We ran SCAN0 on trigonal Ca$_{3}$HfMn$_{2}$O$_{9}$ (space group P-3m1) and found that its net magnetization is 0.00 μB per atom.